r2SCAN+rVV10 predicts that ZrCl$_{4}$ on bare beta-Si$_{3}$N$_{4}$(0001) (coverage 0.67 per nm², intact) (remark: the surface is metastable, as it has a lower form) has a shortest bond from adsorbate Zr to surface N of 2.25 Å, a shortest bond from adsorbate Cl to surface Si of 2.08 Å and a largest change in Zr-Cl bond length on adsorption of 0.405 Å.